First-principles data

## orthorhombic CsLiI2 (space group Immm, #71)
PET-OMat-S (machine-learned potential) results
remark: without LO-TO splitting
highest optical phonon frequency at Γ: 302 cm^-1

## orthorhombic RaAg2SnS4 (space group I222, #23)
PET-MAD-S 1.6 (machine-learned potential) results
remark: without LO-TO splitting
highest optical phonon frequency at Γ: 322 cm^-1

## orthorhombic ScFeCo2Sb2 (space group Pmn2_1, #31)
r2SCAN results
remark: without LO-TO splitting
highest optical phonon frequency at Γ: 276 cm^-1

## orthorhombic InTiF5 (space group Imm2, #44)
PBEsol results
remark: without LO-TO splitting
highest optical phonon frequency at Γ: 588 cm^-1

## rhombohedral CoPt3Ni3 (space group R3m, #160)
PBEsol results
remark: without LO-TO splitting
highest optical phonon frequency at Γ: 285 cm^-1

## Ti3GaO (space group Cmcm)
MACE-MPA-0 (machine-learned potential) results
remark: without LO-TO splitting
highest optical phonon frequency at Γ: 430 cm^-1

## monoclinic Y6N5F (space group C2/m, #12)
PBEsol results
remark: without LO-TO splitting
highest optical phonon frequency at Γ: 517 cm^-1

## rhombohedral Mo3N2 (space group R-3m, #166)
PBEsol results
remark: without LO-TO splitting
highest optical phonon frequency at Γ: 601 cm^-1